Calculated properties

crystal, space group, system, theory, remark, result
cubic AuSnTe, #198, "neutral Sn vacancy (VSn), Sn-rich", r2SCAN+rVV10, -, unrelaxed formation energy 1.71 eV
(110) monoclinic Sr₂Hf₃O₈ surface, #12, terminated by O over O and Sr, DFT (r2SCAN), -, surface energy 1.14 J/m²
SrNi2Ge, P63/mmc, "(10-11) surface, ending in Ge over Ni", DFT (r2SCAN), -, work function 3.99 eV
tetragonal MgF₂, -, "interstitial Li atom (Liᵢ), in the growth that favours it most", r2SCAN with HSE06 band edges, further charges may be stable, formation energy with Fermi level at valence band top (charge +1) -6.10 eV